S-covered Al(110) at a coverage of 1.1 S atoms/nm², starting from the clean surface, reaction 1/2 S2(g) → S(surface), surface unit cell of 0.90 nm²; rev-vdW-DF2//r2SCAN+rVV10 (remark: r2SCAN+rVV10 missed its lab check); mean differential reaction energy over the range from zero to this coverage: -2.44 eV
initially clean monoclinic HfO<sub>2</sub>(-111) with 3.1 × 10¹⁴ O atoms per cm² replaced, each by 2 Cl atoms, reaction O(surface) + 2 HCl(g) → 2 Cl(surface) + H2O(g), surface unit cell of 1.31 nm²; r2SCAN+rVV10 (remark: not checked against measurements); mean differential reaction energy over the range from zero to this coverage: -1.83 eV; avg. reaction energy, initial coverage 1.5 nm⁻², final coverage as stated: -1.33 eV
TiN(111), with a full layer of O in the places of the next N, after adsorbing 9.7 Cl per nm², reaction HCl(g) → Cl(surface) + 1/2 H2(g), surface unit cell of 0.93 nm²; rev-vdW-DF2//r2SCAN+rVV10 (remark: not checked against measurements; a rebuilt layer, which a real surface needn't reach); mean differential reaction energy over the range from zero to this coverage: -0.46 eV
HF-treated ZnO(10-10) (wurtzite, bare before treatment, 8.9 molecules adsorbed per nm²), reaction HF(g) → HF(surface, split or whole), surface unit cell of 1.34 nm²; RPBE//r2SCAN+rVV10 (remark: not checked against measurements; a rebuilt layer, which a real surface needn't reach); mean differential reaction energy over the range from zero to this coverage: -1.04 eV; avg. reaction energy, initial coverage 6.0 nm⁻², final coverage as stated: -0.89 eV
rearranged form of amorphous InGaZnO4 with OH, after replacing 5.2 OH per nm² by Br, reaction OH(surface) + HBr(g) → Br(surface) + H2O(g), 1.16 nm² cell; RPBE//r2SCAN+rVV10 (remark: not checked against measurements; a rebuilt layer, which a real surface needn't reach; one patch of a glass that a learned potential made); mean differential reaction energy over the range from zero to this coverage: -0.53 eV; avg. reaction energy, initial coverage 3.4 nm⁻², final coverage as stated: -0.09 eV
GaAs(110) slab, initially bare, with Cl surface coverage of 4.4 atoms per square nanometre, reaction Cl(g) → Cl(surface), surface unit cell of 1.35 nm²; r2SCAN+rVV10 (remark: this method missed its lab check on metals; a rebuilt layer, which a real surface needn't reach); mean differential reaction energy over the range from zero to this coverage: -3.24 eV
H-covered Ni(110) at a coverage of 1.5 H atoms/nm², starting from the clean surface, reaction 1/2 H2(g) → H(surface), surface unit cell of 0.68 nm²; r2SCAN+rVV10 (remark: this method missed its lab check; its electronic state is in doubt); mean differential reaction energy over the range from zero to this coverage: -0.48 eV
α-quartz SiO<sub>2</sub>(0001) surface bearing 9.7 geminal silanols per nm², with 0.7 OH per nm² then replaced by Cl, reaction OH(surface) + 1/2 Cl2(g) → Cl(surface) + 1/2 O2(g) + 1/2 H2(g), surface unit cell of 1.44 nm²; HSE06//r2SCAN+rVV10 (remark: not checked against measurements); mean differential reaction energy over the range from zero to this coverage: 2.14 eV
Cl adsorbed on clean Si(100)-p(2×2) with tilted dimers, 8.5 atoms/nm², reaction Cl(g) → Cl(surface), surface unit cell of 1.18 nm²; rev-vdW-DF2//r2SCAN+rVV10 (remark: r2SCAN+rVV10 missed its lab check on metals; a rebuilt layer, which a real surface needn't reach); mean differential reaction energy over the range from zero to this coverage: -3.69 eV
H-covered Mo(110) at a coverage of 10.7 H atoms/nm², starting from the clean surface, reaction H(g) → H(surface), surface unit cell of 0.84 nm²; RPBE//r2SCAN+rVV10 (remark: r2SCAN+rVV10 missed its lab check); mean differential reaction energy over the range from zero to this coverage: -2.87 eV
initially bare Ge(100), with buckled dimers (p(2×2)), after adsorbing 4.7 Br per nm², reaction Br(g) → Br(surface), 1.28 nm² cell; r2SCAN+rVV10 (remark: this method missed its lab check on metals); mean differential reaction energy over the range from zero to this coverage: -3.13 eV
fluorinated rutile SnO<sub>2</sub>(110) (4.7 terminal F/nm², 4.7 bridging F/nm²) after replacement of 0.8 O/nm² with 2 F each, reaction O(surface) + 2 HF(g) → 2 F(surface) + H2O(g), surface unit cell of 1.29 nm²; RPBE//r2SCAN+rVV10 (remark: not checked against measurements; a rebuilt layer, which a real surface needn't reach; sensitive to the slab's thickness); mean differential reaction energy over the range from zero to this coverage: -0.18 eV
β-Si<sub>3</sub>N<sub>4</sub>(0001) (6.0 OH/nm², 6.0 NH/nm²) after Cl substitution of 6.0 OH/nm², reaction OH(surface) + HCl(g) → Cl(surface) + H2O(g), surface unit cell of 1.50 nm²; HSE06//r2SCAN+rVV10 (remark: not checked against measurements; the starting surface has a lower form); mean differential reaction energy over the range from zero to this coverage: 0.27 eV; avg. reaction energy, initial coverage 4.0 nm⁻², final coverage as stated: 0.28 eV
O-covered Cu(111) at a coverage of 27.3 O atoms/nm², starting from the clean surface, reaction H2O(g) → O(surface) + H2(g), surface unit cell of 0.66 nm²; r2SCAN+rVV10 (remark: this method missed its lab check; a rebuilt layer, which a real surface needn't reach); mean differential reaction energy over the range from zero to this coverage: 0.99 eV
Cl-covered Pt(110) at a coverage of 9.2 Cl atoms/nm², starting from the clean surface, reaction 1/2 Cl2(g) → Cl(surface), surface unit cell of 0.87 nm²; rev-vdW-DF2//r2SCAN+rVV10 (remark: r2SCAN+rVV10 missed its lab check; its electronic state is in doubt; r2SCAN+rVV10's magnetism here may be an artefact); mean differential reaction energy over the range from zero to this coverage: -1.57 eV; avg. reaction energy, initial coverage 6.9 nm⁻², final coverage as stated: -1.02 eV
initially bare InP(110), after adsorbing 4.1 Cl per nm², reaction HCl(g) → Cl(surface) + 1/2 H2(g), 1.47 nm² cell; r2SCAN+rVV10 (remark: this method missed its lab check on metals; a rebuilt layer, which a real surface needn't reach); mean differential reaction energy over the range from zero to this coverage: -1.07 eV
initially bare Ir(111), after adsorbing 1.3 Cl per nm², reaction 1/2 Cl2(g) → Cl(surface), 0.76 nm² cell; rev-vdW-DF2//r2SCAN+rVV10 (remark: r2SCAN+rVV10 missed its lab check); mean differential reaction energy over the range from zero to this coverage: -1.78 eV
initially bare rutile-phase TiO<sub>2</sub>(110) with O replaced by Cl (2 Cl per O) at an areal density of 0.9 O nm⁻², reaction O(surface) + Cl2(g) → 2 Cl(surface) + 1/2 O2(g), surface unit cell of 1.15 nm²; HSE06//r2SCAN+rVV10 (remark: not checked against measurements; a rebuilt layer, which a real surface needn't reach; sensitive to the slab's thickness); mean differential reaction energy over the range from zero to this coverage: -0.38 eV
hydroxylated monoclinic ZrO2(-111), with 4.5 bridging OH per nm², after replacing 4.5 OH per nm² by Cl, reaction OH(surface) + HCl(g) → Cl(surface) + H2O(g), 1.33 nm² cell; rev-vdW-DF2//r2SCAN+rVV10 (remark: not checked against measurements); mean differential reaction energy over the range from zero to this coverage: -0.32 eV; avg. reaction energy, initial coverage 3.0 nm⁻², final coverage as stated: -0.08 eV
initially bare NiSi(010), in the setting Pnma, whose b is the shortest axis, after adsorbing 14.2 H per nm², reaction 1/2 H2(g) → H(surface), 1.13 nm² cell; r2SCAN+rVV10 (remark: not checked against measurements; a rebuilt layer, which a real surface needn't reach; the starting surface has a lower form); mean differential reaction energy over the range from zero to this coverage: -0.37 eV; avg. reaction energy, initial coverage 10.6 nm⁻², final coverage as stated: -0.11 eV
O-covered Rh(100) at a coverage of 20.9 O atoms/nm², starting from the clean surface, reaction H2O(g) → O(surface) + H2(g), surface unit cell of 1.15 nm²; r2SCAN+rVV10 (remark: this method missed its lab check; a rebuilt layer, which a real surface needn't reach; its electronic state is in doubt; r2SCAN+rVV10's magnetism here may be an artefact; this coverage is unstable against its neighbours, or a lower structure was missed); mean differential reaction energy over the range from zero to this coverage: 0.90 eV
initially clean α-Al<sub>2</sub>O<sub>3</sub>(0001) surface with 0.7 O atoms per nm² each replaced by 2 Cl, reaction O(surface) + 2 HCl(g) → 2 Cl(surface) + H2O(g), surface unit cell of 1.37 nm²; HSE06//r2SCAN+rVV10 (remark: not checked against measurements); mean differential reaction energy over the range from zero to this coverage: -1.67 eV
AlN(10-10) slab, initially bare, with Cl surface coverage of 13.0 atoms per square nanometre, reaction Cl(g) → Cl(surface), surface unit cell of 0.93 nm²; rev-vdW-DF2//r2SCAN+rVV10 (remark: not checked against measurements; a rebuilt layer, which a real surface needn't reach); mean differential reaction energy over the range from zero to this coverage: -2.59 eV
Si<sub>0.5</sub>Ge<sub>0.5</sub>(100)-(2×1), initially with one H on each dimer atom, in which 1.6 H per nm² have been swapped for F, reaction H(surface) + 1/2 F2(g) → F(surface) + 1/2 H2(g), surface unit cell of 1.23 nm²; RPBE//r2SCAN+rVV10 (remark: r2SCAN+rVV10 missed its lab check on metals; one random arrangement of the alloy); mean differential reaction energy over the range from zero to this coverage: -3.56 eV